Computed values

Crystal; Symmetry; Theory; Result
Sn₃PS₄Cl₃; R3; r2SCAN+rVV10; "electric field gradient V_zz at Sn -14.0 ×10²¹ V/m²; EFG asymmetry parameter η at the Sn site 0.52; electric field gradient V_zz at P 2.95 ×10²¹ V/m²; EFG asymmetry parameter η at the P site 0.00; electric field gradient V_zz at Cl 13.3 ×10²¹ V/m²; EFG asymmetry parameter η at the Cl site 0.28"
Y₂FePdC; P4/mmm; r2SCAN; "abs. cross section per particle volume (small sphere in water, 400–700 nm) 19 μm²/μm³; abs. cross section per particle volume (small sphere in water, 700–1350 nm) 7.1 μm²/μm³"
C7HClKNO4; P21/c; r2SCAN+rVV10; V/N 13.1 Å³/atom
Pd₉CuAu₂; P4/mmm; r2SCAN; "C11 210 GPa; C12 155 GPa; C13 158 GPa; C33 211 GPa; C44 73.7 GPa; C66 72.4 GPa"
Ag₃TeSe; R3̄m; r2SCAN+rVV10; "reflectance at 450 nm 31 %; reflectance at 550 nm 32 %; reflectance at 633 nm 44 %; reflectance at 650 nm 44 %"
La₃Ir₂In₃; C2/m; r2SCAN; "lightness (L*) 77; CIE a* 0.00; b* coordinate in CIELAB colour space 5; C* 5"
Y₂Cu₃InGa₄; P4̄m2; r2SCAN; V/N 17.9 Å³/atom
Y₆NiIr; Pmc2₁; r2SCAN; "mean atoms-in-molecules (AIM) basin volume for Y 23.6 Å^3; mean atoms-in-molecules (AIM) basin volume for Ni 34.3 Å^3; mean atoms-in-molecules (AIM) basin volume for Ir 40.2 Å^3"